We ran PBE0-D3(BJ) on the gas-phase reaction InMe(NH2)2 → InMe(NH2) + NH2 and found that its initial-state In-N bond length for the ligand that is lost is 2.027 Å, its total Wiberg-Mayer bond order to the leaving ligand is 0.92, its relaxed force constant (1/compliance constant) of the scissile bond is 232 N/m, its Σq_Bader over the atoms of the leaving ligand, reactant state is -0.56 e and its De (frozen fragment geometries) is 317 kJ mol⁻¹.